An In atom (neighbours O at 2.11, 2.14, 2.15, 2.16 and 2.18 Å; nearest metal Zn at 3.08 Å; 2.1 Å from the defect) at an O vacancy (charge +1; the missing O was bonded to 2 In and 1 Ga; nearest metals In at 1.8 Å, In at 2.1 Å, Ga at 2.3 Å, In at 3.0 Å and Ga at 3.4 Å) in amorphous In-Ga-Zn oxide (In:Ga:Zn = 3:2:1) was studied in LAK on r2SCAN geometries (remark: not checked against measurements; a learned potential made the glass; it may ionize in a larger cell; the isotropic part lacks core polarization; this form is never the stable one in HSE06), where its isotropic ¹¹⁵In HFCC equals 181 MHz, its smallest-magnitude eigenvalue of the In-115 hyperfine matrix equals 164 MHz, its intermediate-magnitude principal value of the ¹¹⁵In hyperfine tensor equals 167 MHz and its principal ¹¹⁵In hyperfine coupling constant of greatest magnitude equals 212 MHz. Within rev-vdW-DF2, NH2N* dissociation to NH2* + N* at the (110) surface of molybdenum (remark: this method missed its lab check) is found to have a transition-state energy relative to the adsorbed reactant of 0.56 eV. An O atom (neighbours Ga at 1.85 Å (which has 4 O), Ga at 1.88 Å (4 O), In at 2.11 Å (5 O); 2.6 Å from the defect) at an O vacancy holding one H (charge -1; as H on metal; the missing O was bonded to 2 In and 1 Ga; nearest metals Ga at 2.0 Å, In at 2.6 Å, In at 2.9 Å, Ga at 2.9 Å and Zn at 3.3 Å) in amorphous InGaZnO4 of low density (5.53 g/cm³) was studied in LAK on r2SCAN geometries (remark: such values missed their lab check; a learned potential made the glass; metals trap two of the electrons, and in HSE06 such forms are almost never as stable as charge +1), where its oxygen-17 quadrupolar coupling C_Q equals 4.77 MHz and its asymmetry parameter of the nuclear quadrupole interaction equals 0.17. Within DD-RSH-CAM, the Ti interstitial (Ti_i) in monoclinic ordered Sc0.125Al0.875N [Cm, No. 8] (atomically ordered alloy) (remark: a lower state may be missing; this method missed its lab check on levels) is found to have a zero-phonon energy for electron capture at a centre of charge +3 of 3.20 eV, a relaxation energy for electron capture in charge state +3 of 0.87 eV, a mean energy of the phonons coupled to electron capture by a center of charge +3 of 85 meV, a Huang–Rhys factor S (lower bound, electron capture, q = +3) of 10.3, a classical energy barrier to non-radiative electron capture by the defect in charge state +3 of 1.55 eV and a free-to-bound emission peak (radiative electron capture, initial q = +3) of 2.32 eV. Within transition-state theory on r2SCAN+rVV10, the reaction CHO2* + H2O → HCOOH + OH* at a full inhibitor layer of HCOOH (bound by HCOOH → CHO2* + ½ H2; 7.6 per nm²) on clean Ru(0001) (at a gas pressure of 10 Pa, in a 1.57 nm² simulation cell) (remark: this method missed its lab check on layers' densities and losses; other bonds change too) is found to have a log10 of the backward rate constant (s⁻¹) at 250 °C of 2.7, an activation energy from the local Arrhenius slope for gaseous product desorption at 250 °C of 1.18 eV, a log10 A (s⁻¹) for desorption of the gaseous product at 250 °C of 19.6 and a common logarithm of k_des in s⁻¹ for the volatile product at 250 °C of 8.3. Within HSE06 (partly with r2SCAN force constants) + T-matrix and Boltzmann transport, a H-for-N substitution (HN) in wurtzite aluminum nitride (charge state -1, 1 unpaired electron, off-center H, resembling a vacancy-interstitial pair, phonon-carrier scattering neglected, defect concentration 1×10²⁰ cm⁻³) (remark: the same calculation in r2SCAN missed its lab check on dopants that give free carriers; the defect's scattering is probably a little low; leaves out scattering by the defect's spin or reorientation; the change in the bonds probably reaches beyond the atoms calculated; from a small supercell, whose images affect the defect strongly; rough, as a distortion around the defect is nearly unstable) is found to have a 300 K lattice thermal conductivity k_⊥c of 104 W/mK and a lattice thermal conductivity along the c axis at 300 K of 103 W/mK. Within transition-state theory on r2SCAN+rVV10, one NH3 molecule in amorphous SiO2 (at one cell's bottleneck, in a ring of 9 Si and 9 O atoms, centred 2.17 Å from the nearest atom of the undisturbed glass, closest contact H to O 2.05 Å) (remark: not checked against measurements; a learned potential made the glass; uncertain by an order of magnitude or more; a real film may be far more permeable) is found to have a log₁₀ gas permeability in mol·m/(m²·s·Pa), that cell, dilute limit, 200 °C of -19.1, a log₁₀ gas permeability in mol·m/(m²·s·Pa), that cell, dilute limit, 400 °C of -18.1 and a log₁₀ gas permeability in mol·m/(m²·s·Pa), that cell, dilute limit, 900 °C of -16.9. Within HSE06 ΔSCF on HSE06+D3(BJ) geometries, a Hf atom (bonded to 5 O at 1.93 to 2.43 Å and 1 S at 2.94 Å; 1.4 Å into the amorphous HfO2 from the interface) in a stack of a-HfO2 on monolayer WS2 (remark: atoms' shifts narrowly missed their lab check; one small model of the interface; the frozen core made Hf's shifts 21% too large in test molecules) is found to have a Hf 4f binding energy shift relative to the average inside the amorphous HfO2 of -0.14 eV. the gas-phase dissociative ionization e⁻ + In(OMe) → In + OCH3⁺ (rearranged) + 2 e⁻ was studied in B2GP-PLYP-D3(BJ)//ωB97X-D3(BJ) (remark: not checked against measurements), where its E_th (thermochemical, 0 K) equals 10.65 eV. Within TASK on r2SCAN geometries, silicon (space group Fd-3m) substitutionally doped with boron to 3.9×10²⁰ atoms/cm³ (0.781 atomic percent) (periodic charge-neutral doping, pristine r2SCAN lattice constants, SOC not included) (remark: the same calculation in HSE06 missed its lab check) is found to have a free-hole optical mass m_opt of 0.315 m₀ and an unscreened plasma frequency of 1.30 eV. Within HSE06 on r2SCAN+rVV10 geometries, a free-standing ZrO2 slab (parent phase: polar orthorhombic Pca21, orientation: (001), cation layers: 6) (polar axis along c, 3 H2O adsorbed on each surface and 1 H⁺ transferred from the positive to the negative surface per 27 Å² cell) (remark: not checked against measurements; some molecules are loosely bound and turn easily; sensitive to the arrangement of H) is found to have a vacuum level offset ΔE_vac (positive polar face minus negative polar face) of 1.01 eV. Within DFT (PBEsol), a 2-atom Pt cluster on Pt(111) (lowest form found, unreacted with the surface) (remark: the same calculation in r2SCAN+rVV10 missed its lab check; the program warned about an electronic state) is found to have a mean adsorption energy per atom relative to free atoms (positive = exothermic) of 5.21 eV. a-Al2O3/a-InGaZnO4 interface with a nearby oxygen vacancy (1.5 Å deep in a-InGaZnO4, measured from interface 1) was studied in TASK (remark: one site in one model; a metastable level in HSE06; the glass itself may hold the carrier; a nearby site is lower; a lower state of another sort isn't counted; the carrier is trapped on other atoms nearby; a lower structure may be missing; the same calculation in HSE06 missed its lab check), where its E(+2/+1) − E_V, with E_V of amorphous InGaZnO4 equals 1.92 eV. The Mn interstitial (Mn_i) in alpha-germanium was studied in r2SCAN with HSE06 band edges (remark: a lower state may be missing; this method missed its lab check), where its q_min (lowest stable charge state) equals 0.00 e. Erbium replacing carbon in 4H-carborundum (erbium shifted off the quasicubic carbon position in the 4H phase, net charge +2, 1 unpaired electron, scattering by free carriers omitted, mean over crystal directions) was studied in PBEsol (partly with r2SCAN force constants) + T-matrix and Boltzmann transport (remark: the same calculation in r2SCAN missed its lab check on dopants that give free carriers; the defect's scattering is probably a little low; leaves out scattering by the defect's spin or reorientation; from a small supercell, whose images affect the defect strongly), where its lattice thermal conductivity at 300 K for a defect concentration of 1 × 10¹⁷ cm⁻³ equals 416 W/mK, its lattice component of the thermal conductivity at 300 K with 1 × 10¹⁸ defects per cm³ equals 368 W/mK, its κ_lat(300 K) at a defect concentration of 1×10¹⁹ cm⁻³ equals 227 W/mK and its lattice thermal conductivity (LTC) with 1 × 10^20 defects/cm^3 at T = 300 K equals 78.1 W/mK. Within DFT (r2SCAN), an O atom (bonded to 4 Zn; 3.46 Å from the defect) at an O vacancy (charge +2; the missing O was bonded to 2 In and 1 Zn; nearest metals Zn at 2.1 Å, In at 2.4 Å, In at 2.4 Å, Zn at 3.0 Å and In at 3.3 Å) in non-crystalline In–Ga–Zn oxide with [In]:[Ga]:[Zn] = 5:1:6 (remark: not checked against measurements; a learned potential made the glass; includes a lasting rearrangement of the glass; without the cell's charged background, about 0.2 eV higher per unit of positive charge; with the core hole its sign may differ) is found to have an O 1s binding energy shift without final-state effects, relative to the O average in the defect-free film of -0.17 eV and an O 1s binding energy shift in the initial-state approximation, relative to the same atom without the defect of -0.04 eV. Within optB88-vdW//rev-vdW-DF2, the reaction Al(N(CH3)2)2(EtCp)* → Al(N(CH3)2)2* + (EtCp)* on Al/Co-terminated CoAl(110) (remark: this method puts whole depositions too far uphill) is found to have a reaction energy with each species adsorbed separately of -0.27 eV. Within RPBE//rev-vdW-DF2, the formation of CH3CH(CH3)CH3* and TaF4* from Ta(CH3CH(CH2)CH3)F4* and H* on the Al termination of Al3Ta(110) (remark: this method puts whole depositions too far uphill) is found to have a reaction energy with each species adsorbed separately of -1.10 eV. calcium and molybdenum co-doped tetragonal-phase HfO2 (P42/nmc), at 6.25% and 6.25% of cation sites, respectively (zero pressure, one Hf28Ca2Mo2O64 SQS) was studied in r2SCAN+rVV10 (remark: the tetragonal cell is distorted, and is tetragonal only on average), where its effective coordination number of Ca equals 7.5, its average length of bonds to Ca equals 2.349 Å, its effective coordination number of Hf equals 6.6, its average length of bonds to Hf equals 2.135 Å, its effective coordination number of Mo equals 4.3 and its average length of bonds to Mo equals 1.823 Å. Within r2SCAN ΔSCF on HSE06 geometries, an Al atom (bonded to 5 O at 1.76 to 2.00 Å; 5.4 Å into the amorphous Al2O3 from the interface) in a stack of Al2O3/In0.5Ga0.5As(110) (remark: atoms' shifts narrowly missed their lab check; one small model of the interface; the alloy is an ordered stand-in; the frozen core made Al's shifts 12% off in test molecules) is found to have an Al 2p binding energy shift relative to the average inside the amorphous Al2O3 of -0.19 eV. Sb substituting for Si at the coincidence interface of C54 TiSi2(001) with Ru(0001) (substituting on the most compressed Si site, one solute atom per 0.79 nm², matched at 1:3 surface cells, rotated by 29.9°, Ru strained by 2% and 1.4%, with a the shortest axis and c the longest) was studied in DFT (r2SCAN) (remark: not checked against measurements; an idealized interface, with no sites tried inside the Ru), where its energy of the segregated solute minus that of the solute on a substitutional site in bulk TiSi2 equals 0.37 eV. the gas-phase abstraction MoF6 + H → MoF5 + HF was studied in CCSD(T)//ωB97X-D3(BJ) (remark: the same calculation in ωB97M-V missed its lab check on activation energies; its basis overbinds saddles with such heavy atoms, so the barrier is probably too low), where its enthalpy barrier at 298 K with respect to the free reactants on the doublet potential energy surface equals 47.4 kJ/mol. the reaction Al(CH3)* + H* → Al* + CH4* on Al-terminated θ-CuAl2(001) was studied in harmonic transition-state theory on RPBE//rev-vdW-DF2, where its log10 of the backward rate constant in site⁻¹ s⁻¹ at 300 °C and unit coverages equals -5.5. Within DFT (r2SCAN), an O atom (bonded to 2 In and 1 Zn at 1.93 to 2.13 Å) in amorphous In-Ga-Zn oxide (In:Ga:Zn = 3:1:2) (defect-free, quenched sample 3) (remark: such values missed their lab check; a learned potential made the glass) is found to have an oxygen-17 quadrupolar coupling C_Q of 5.53 MHz and an asymmetry parameter of the nuclear quadrupole interaction of 0.23.